Q: What does DFT-LDA give for CeSeH [P63/mmc]?
A: The net magnetic moment is 0.32 μB/atom.

Task: estimate the r2SCAN meta-GGA result for CaFeOS [Cmc21].
Answer: net magnetic moment 0.00 μB/atom